Computed values

Compound & Space group & System & Method & Remark & Result \\
\hline
amorphous In-Ga-Zn-O (In:Ga:Zn = 2:2:1) & - & O atom (bonded to 2 In and 1 Ga at 1.81 to 2.09 Å), defect-free, quenched sample 2 & r2SCAN with semicore states & such values missed their lab check; a learned potential made the glass & C_Q (e²qQ/h) of ¹⁷O 5.23 MHz \\
CuAu-I ordered InGaAs$_2$ & P$\bar{4}$m2 & Ga$_{As}$, an ordered alloy, in its lowest form at each charge & HSE06 & a charge isn't stable at this strain; not checked against measurements & variation in defect formation energy with Fermi level at the top of the valence band, charge state -1, isotropic volume change of +1.5% -26 meV; E$_{form}$(ε$_{biax}$ = +2%) − E$_{form}$(ε$_{biax}$ = 0), (001) plane, q = -1, E$_F$ = E$_V$ 57 meV; formation enthalpy change of the defect in charge state -1 with uniaxial loading along the tetragonal-cell [100] direction to -1% strain, preferred orientation, Fermi energy at the valence-band edge -108 meV; formation enthalpy change of the defect in charge state -1 with uniaxial loading along the tetragonal-cell [100] direction to +1% strain, preferred orientation, Fermi energy at the valence-band edge -45 meV \\
gas-phase reaction [Sn(OiPr)2]2 → 2 Sn(OiPr)2 & - & - & a collision-limit estimate on ωB97M(2)//PBE0-D3(BJ) & not checked against measurements & log₁₀ of the upper-bound high-pressure-limit rate coefficient in s⁻¹ at 200 °C 2.9; log₁₀ of the upper-bound high-pressure-limit rate coefficient in s⁻¹ at 300 °C 6.1; log₁₀ of the upper-bound high-pressure-limit rate coefficient in s⁻¹ at 400 °C 8.4 \\
gaseous GeMe(SiH3)⁺ & - & doublet, cation of: methyl(silyl)germanium & ωB97X-D3(BJ) & - & vibrational zero-point energy 1.636 eV \\
sapphire (aluminium oxide) & - & C$_{Al}$-V$_{Al}$ complex, charge 0, spin 1, about C1 symmetry, nucleus: O with 4 Al at 1.85 to 2.07 Å, 2.45 Å from the atom with the most spin & HSE06 & the ground state is unsure & ¹⁷O A-tensor eigenvalue of smallest magnitude 1.39 MHz; principal component of A(¹⁷O) with the second-largest magnitude 1.55 MHz; largest-magnitude principal value of the ¹⁷O hyperfine tensor -32.4 MHz; core correction A$_{1c}$ to the ¹⁷O Fermi-contact hyperfine coupling 9.38 MHz \\
orthorhombic-phase (100) Hf$_{0.5}$Zr$_{0.5}$O$_2$ on top of a-SiO$_2$ & - & O atom (bonded to 2 Si at 1.61 Å with an angle of 132°; 6.1 Å into the amorphous SiO2 from the interface) in a stack & HSE06 ΔSCF & atoms' shifts narrowly missed their lab check; one small model of the interface; the alloy is an ordered stand-in; includes this model's interface dipole & O 1s binding energy minus its mean value inside the orthorhombic Hf$_{0.5}$Zr$_{0.5}$O$_2$ 1.75 eV \\
perovskite polymorph of BaTiO$_3$ & - & (001) film at -1% biaxial strain, space group Cm & PBEsol & not checked against measurements; functionals give different space groups & energy of the strained cell relative to the stress-free cell 4.4 meV per formula unit; average in-plane stress σ$_{avg}$ (> 0 for tension) -1.2 GPa \\
gas-phase electron–CHCl$_2$Br collision process yielding the CHClBr⁺ fragment ion, a neutral Cl atom and 2 free electrons & - & - & PBE0-D3(BJ)//ωB97X-D3(BJ) & - & 0 K thermochemical threshold energy 11.31 eV \\
reaction Ni(PF3)4(g) + Al(CH3)3(g) → NiAl(s) + 4 PF3(g) + 3/2 C2H6(g) & - & - & CCSD(T) with measured sublimation enthalpies and rev-vdW-DF2's formation energy of the solid & - & enthalpy of reaction at 298 K -0.19 eV \\
interstitial H near the interface of amorphous Al2O3 on amorphous InGaZnO4 & - & 5.2 Å into the amorphous Al2O3 from interface 2, bonded to 1 O at charge +1, bonded to 1 Al at charge -1 & HSE06 & one site in one model; one charge is only metastable; this method missed its lab check; includes rebonding & vertical charge transition level above the VBM of amorphous InGaZnO$_4$ (charge 0 → +1) 0.18 eV; relaxation energy after the vertical transition from charge 0 to +1 5.38 eV; configuration coordinate displacement ΔQ for the +1/0 transition 12.4 amu^½ Å \\
amorphous In-Ga-Zn oxide (In:Ga:Zn = 2:1:1) & - & O atom (of a hydroxyl; neighbours In at 2.20 Å (which has 5 O), In at 2.27 Å (6 O), In at 2.42 Å (6 O); H at 0.970 Å; 0.97 Å from the defect) at interstitial H (charge +1; as a hydroxyl; nearest metals In at 2.6 Å, In at 2.7 Å, In at 2.7 Å, Zn at 2.8 Å and Ga at 3.2 Å) & r2SCAN & not checked against measurements; a learned potential made the glass; without the cell's charged background, about 0.2 eV higher per unit of positive charge; with the core hole its sign may differ & initial-state O 1s core-level shift (CLS) from the mean O binding energy in the defect-free film 1.48 eV; initial-state oxygen 1s core-electron binding energy minus that of the same atom without the defect 1.83 eV \\
gaseous SeF5 & - & name: selenium pentafluoride & PBE0-D3(BJ)//ωB97X-D3(BJ) & not checked against measurements & vertical ionisation energy (VIE) 12.30 eV; AIE 10.88 eV; electron affinity (vertical) 3.93 eV; VDE (anion) 5.83 eV \\
atomic H adsorbed on Si-terminated tetragonal MoSi2(112) precovered with 1.6 N(CH3)2 per nm² & - & 1.24 nm² cell & r2SCAN+rVV10//rev-vdW-DF2 & the same calculation in rev-vdW-DF2 missed its lab check on clean surfaces & ΔE$_f$ (vs. H$_2$(g)) -0.50 eV; ΔE$_{ads}$ relative to the clean surface (positive = weaker adsorption) 0.13 eV \\
wurtzite ZnO with 33.3% Mg on the cation sublattice & - & (0001) film at +3% biaxial strain, one quasi-random Zn32Mg16O48 cell, lowest unconstrained path found for polarization reversal in 48 formula units & r2SCAN & not checked against measurements & ferroelectric switching barrier 44.0 meV per formula unit \\
ReSi (rhenium monosilicide) & P2$_1$3 & r2SCAN structure & PBEsol + Boltzmann transport with a constant relaxation time & the same calculation in r2SCAN missed its lab check on Hall coefficients for a constant mean free path; the mean Hall coefficient's sign depends on the scattering that is assumed & low-field Hall coefficient R$_0$ at T = 295 K -0.419 ×10⁻¹⁰ m³/C \\
amorphous In-Ga-Zn-O (In:Ga:Zn = 2:1:3) & - & O atom (bonded to 2 In and 2 Zn; 3.01 Å from the defect) at an O vacancy holding one H (charge -1; as H on metal; the missing O was bonded to 2 In and 2 Zn; nearest metals Zn at 1.9 Å, In at 1.9 Å, Zn at 2.3 Å, In at 2.6 Å and Zn at 3.7 Å) & HSE06 on r2SCAN geometries & such values missed their lab check; a learned potential made the glass; it may ionize in a larger cell; metals trap two of the electrons, and in HSE06 such forms are almost never as stable as charge +1; the sign means little, as η is near 1 & C_Q (e²qQ/h) of ¹⁷O -2.48 MHz \\
the gas-phase ion-pair formation e⁻ + Zn(iPr)2 → Zn(iPr)⁻ + iPr⁺ + e⁻ & - & - & B2GP-PLYP-D3(BJ)//ωB97X-D3(BJ) & not checked against measurements & 0 K thermochemical threshold energy 9.06 eV \\
HNEt2 adsorbed on α-cristobalite SiO2(101) with 4.9 single silanols per nm² & - & coverage 0.61 per nm², intact & RPBE-D3//r2SCAN+rVV10 & the same calculation in r2SCAN+rVV10 missed its lab check; at best metastable, as a reacted form is lower in r2SCAN+rVV10 & E$_{ads}$ (negative for stable adsorption) -0.95 eV \\
amorphous In$_2$O$_3$ & - & In atom (bonded to 6 O; 2.78 Å from the defect) at interstitial H (charge +1; as a hydroxyl; nearest metals In at 2.6 Å, In at 2.8 Å, In at 2.9 Å, In at 3.2 Å and In at 3.3 Å) & HSE06 on r2SCAN geometries & such values missed their lab check, which had only other elements; a learned potential made the glass & ¹¹⁵In quadrupolar coupling constant C_Q -233 MHz \\
bare W(110) & - & surface W atom (bonded to 10 W, and to F of the adsorbate; level with the adsorbate-free surface's top heavy atom; one of 4 alike) beside the adsorbed product of the step WF6 → WF5* + F*, coverage 0.88 per nm² & r2SCAN+rVV10 & the product may have lower forms & smallest bonded W–W distance 2.70 angstrom; longest W–W bond length 3.30 angstrom; W(surface)-F(adsorbate) bond distance 2.10 angstrom \\
reaction cod* + O* → cyclo[CCH2CH2CHCHCH2CH2CH]* + OH* on Ir(211) & - & cod: 1,5-cyclooctadiene & harmonic transition-state theory on rev-vdW-DF2 & this method missed its lab check on barriers & lg(k$_f$/s⁻¹) at 200 °C, site-normalised, unit coverages -2.3; lg(k$_f$/s⁻¹) at 300 °C, site-normalised, unit coverages 0.4; lg(k$_f$/s⁻¹) at 400 °C, site-normalised, unit coverages 2.3; lg(k$_{rev}$/s⁻¹) at 300 °C, site-normalised, unit coverages -1.3 \\
P-doped silica glass (PSG, atomic P/Si = 1/8, Si$_{32}$P$_4$O$_{74}$ supercell) & - & one HCl molecule, at one cell's bottleneck, in a ring of 9 Si, 1 P and 10 O atoms, centred 2.14 Å from the nearest atom of the undisturbed glass, closest contact H to O 2.06 Å & PBE0-D3(BJ) on r2SCAN+rVV10 geometries & not checked against measurements; the glass is a bond-switching model; for the intact gas, which may also react with the glass; a lower path may be missing & permeation energy barrier ΔE$_{perm}$ (top of the easiest pathway through the glass, with the free gas as zero) 1.13 eV; migration barrier from the lowest-energy site to the highest saddle point on the most favorable path through the glass 1.59 eV \\
amorphous InGaZnO4 & - & Ga atom (bonded to 5 O; 2.56 Å from the defect) at interstitial H (charge +1; as a hydroxyl; nearest metals Ga at 2.6 Å, In at 2.6 Å, Zn at 2.6 Å, Zn at 2.9 Å and Ga at 3.2 Å) & LAK on r2SCAN geometries & such values missed their lab check; a learned potential made the glass; includes a lasting rearrangement of the glass & ⁷¹Ga C_Q -15.7 MHz \\
gas-phase reaction WF6(NH3) → WF6 + NH3 & - & - & a collision-limit estimate on ωB97M(2)//PBE0-D3(BJ) & not checked against measurements; at the collision or kT/h limit & log₁₀ of the upper-bound high-pressure-limit rate coefficient in s⁻¹ at 300 °C 13.1 \\